First-principles data

Calculations on Mn₂CrAl (Fm-3m, No. 225) with DFT-r2SCAN yield an interband part of Im ε(ω) at a photon energy of 3 eV of 18 and an interband part of Im ε(ω) at a photon energy of 5 eV of 9.3. Calculations on Y₈Sn₅P (I-4, No. 82) with DFT-r2SCAN yield a volume per atom of 27.6 Å³/atom. With DFT-r2SCAN, we obtain for La₅ON₄ (Immm, No. 71) a minimum La–N interatomic distance of 2.54 angstrom and a minimum La–O interatomic distance of 2.63 angstrom. Calculations on Zr₂NiIr (P2₁/m, No. 11) with DFT-r2SCAN yield a ΔHf of -0.74 eV per atom. With DFT-r2SCAN, we obtain for ScSeO₄ (Pc, No. 7) a volume per atom of 14.1 Å³/atom. With r²SCAN+rVV10, we obtain for K₂CeAu₂Se₄ (C2/m, No. 12) a theoretical bandgap of 0.17 eV. Calculations on CaMg₂SbAs (P3m1, No. 156) with r²SCAN+rVV10 shifted to the HSE06 gap yield a long-wavelength refractive index of 2.95, an ε_inf of 8.68, an index of refraction at 589 nm of 3.43, a birefringence Δn at long wavelengths of 0.077, a birefringence at 589 nm of 0.139 and a direct optical absorption onset E_onset at 1 μm⁻¹ of 1.97 eV. With r²SCAN+U, we obtain for BaCrV₂O₈ (P-3m1, No. 164) a largest sphere-integrated spin magnetic moment of 1.66 μ_B.